1. tantalum sulfide Ta<sub>2</sub>S [P2/c, No. 13]: r²SCAN total magnetic moment per atom 0.00 Bohr magnetons per atom
2. V-Fe-Ni compound V<sub>5</sub>FeNi<sub>2</sub> [P-4m2, No. 115]: r²SCAN total magnetic moment per atom 0.00 Bohr magnetons per atom
3. PbO2 [R-3m]: r²SCAN total magnetic moment per atom 0.00 Bohr magnetons per atom
4. calcium bismuth tantalate [Cmc2<sub>1</sub>, No. 36]: r²SCAN total magnetic moment per atom 0.00 Bohr magnetons per atom
5. indium iridium oxide InIrO<sub>4</sub> [P2<sub>1</sub>/c, No. 14]: r²SCAN total magnetic moment per atom 0.00 Bohr magnetons per atom
6. sodium mercury telluride Na<sub>16</sub>Hg<sub>3</sub>Te<sub>8</sub> [P4/mmm, No. 123]: r²SCAN+rVV10 total magnetic moment per atom 0.00 Bohr magnetons per atom
7. Sr<sub>2</sub>SbAs<sub>3</sub>O<sub>12</sub> [P-31m, No. 162]: HSE total magnetic moment per atom 0.00 Bohr magnetons per atom
8. Ba<sub>3</sub>NiScGeO<sub>4</sub> [P4/nmm, No. 129]: r²SCAN+rVV10 total magnetic moment per atom 0.00 Bohr magnetons per atom
9. sodium tin antimonide NaSn<sub>2</sub>Sb<sub>2</sub> [R3m, No. 160]: r²SCAN+rVV10 total magnetic moment per atom 0.00 Bohr magnetons per atom
10. palladium molybdenum sulfide PdMo<sub>13</sub>S<sub>26</sub> [P-1, No. 2]: HSE06+D3 total magnetic moment per atom 0.00 Bohr magnetons per atom
11. rubidium niobium telluride RbNbTe<sub>2</sub> [P6<sub>3</sub>/mmc, No. 194]: r²SCAN total magnetic moment per atom 0.00 Bohr magnetons per atom
12. BiGa<sub>2</sub>O<sub>3</sub>F<sub>3</sub> [P31m, No. 157]: r²SCAN+rVV10 total magnetic moment per atom 0.00 Bohr magnetons per atom
13. Sr<sub>3</sub>SnSe<sub>2</sub>S<sub>2</sub> [P3<sub>1</sub>, No. 144]: r²SCAN+rVV10 total magnetic moment per atom 0.00 Bohr magnetons per atom
14. Sr-Co-Al compound SrCo<sub>2</sub>Al<sub>9</sub> [P6/mmm, No. 191]: r²SCAN total magnetic moment per atom 0.00 Bohr magnetons per atom
15. LiY<sub>8</sub>Cu<sub>3</sub>P<sub>4</sub>O<sub>8</sub> [Aem2, No. 39]: r²SCAN total magnetic moment per atom 0.00 Bohr magnetons per atom
16. rubidium lead bismuth selenide RbPb<sub>2</sub>BiSe<sub>4</sub> [R-3m, No. 166]: r²SCAN total magnetic moment per atom 0.00 Bohr magnetons per atom